Crystal & System & Method & Remark & Shift of the top interface's electron barrier from the stoichiometric interface's [eV] \\
\hline
a shorted capacitor of polar (Pca21) HfO2 (001) between W(110) electrodes & 8 cation planes thick, bcc W strained to fit the film, abrupt single-domain model, polarization counted from cubic fluorite, with 1/2 O added and 1/2 H added for each outermost cation at its top interface, polarized away from the top interface & r2SCAN+rVV10 & not checked against measurements & 0.18 \\